Computed values

When ZrTaNb4N6 in P3m1, No. 156 (+1.5% biaxial strain in the (0001) plane, other dimensions held) is calculated with DFT-PBEsol, the mean distance to the nearest neighbour is 2.211 Å, the shortest distance from Nb to its first shell of neighbours is 2.186 Å and the longest distance from Nb to its first shell of neighbours is 2.241 Å.
When MoMnB2 in I41md, No. 109 is calculated with DFT-r2SCAN, the density of states within about 0.2 eV of the Fermi level is 0.384 states/eV per atom, the spin polarisation near the Fermi level is 9.63 % and the largest spin moment on one atom is 2.740 μB.